DFT results

| formula | symmetry | functional | result |
|---|---|---|---|
| Nd1 Pd1 Sb2 | P4/nmm, no. 129 | r²SCAN+rVV10 | density 8.34 g cm⁻³; energy above the convex hull of competing phases 8 meV atom⁻¹; density of states at the Fermi level 0.62 per eV per atom |
| orthorhombic I | Cmce | diffusion Monte Carlo on cohesion (with LDA's fixed nodes, against r²SCAN+rVV10) | DMC correction to E_coh -0.17 eV/atom |